Computed values

Task: estimate the r²SCAN+rVV10 result for niobium(110) on orthorhombic perovskite barium titanate (010).
Answer: shortest nearest-neighbour distance across the interface 2.10 angstrom and interfacial dipole 1.11 eV

Q: What does r²SCAN+rVV10 give for PdCoO2(0001) on calcium tungstate (112), lattice match 3?
A: The shortest nearest-neighbour distance across the interface is 1.90 angstrom and the interfacial dipole is 0.433 eV.

Q: What does r²SCAN+rVV10 give for lanthanum dihydride (111) on KNdTe2(10-11), lattice match 4?
A: The shortest nearest-neighbour distance across the interface is 2.31 angstrom and the interfacial dipole is -0.273 eV.

Task: estimate the r²SCAN+rVV10 result for VTc(100) on Ca3SnO(100).
Answer: shortest nearest-neighbour distance across the interface 2.08 angstrom and interfacial dipole 1.94 eV

Task: estimate the r²SCAN+rVV10 result for Fm-3m PtSn2(111) on Fm-3m CdO(100).
Answer: shortest nearest-neighbour distance across the interface 2.14 angstrom and interfacial dipole 0.433 eV

Q: What does r²SCAN+rVV10 give for R32 Ni3S2(10-11) on Fm-3m LaN(100)?
A: The shortest nearest-neighbour distance across the interface is 1.78 angstrom and the interfacial dipole is 1.92 eV.

Task: estimate the r²SCAN+rVV10 result for nickel monosilicide (001) on Ca4P2O(001).
Answer: shortest nearest-neighbour distance across the interface 2.31 angstrom and interfacial dipole 2.29 eV

Q: What does r²SCAN+rVV10 give for indium monotelluride (100) on AlInP2(001) [zincblende (100)], lattice match 2?
A: The shortest nearest-neighbour distance across the interface is 2.50 angstrom and the interfacial dipole is 0.0186 eV.

Q: What does r²SCAN+rVV10 give for R-3m Bi(01-12) on R-3 ZnPtF6(01-12)?
A: The shortest nearest-neighbour distance across the interface is 2.63 angstrom and the interfacial dipole is -2.57 eV.

Task: estimate the r²SCAN+rVV10 result for ruthenium dioxide (100) on bismuth triiodide (01-12).
Answer: shortest nearest-neighbour distance across the interface 2.22 angstrom and interfacial dipole 0.302 eV

Q: What does r²SCAN+rVV10 give for silver(100) on Ca4Sb2O(001)?
A: The shortest nearest-neighbour distance across the interface is 2.81 angstrom and the interfacial dipole is 1.30 eV.

Task: estimate the r²SCAN+rVV10 result for Pm-3m NiAl(110) on Pnma LaAsTe(001).
Answer: shortest nearest-neighbour distance across the interface 2.57 angstrom and interfacial dipole 1.04 eV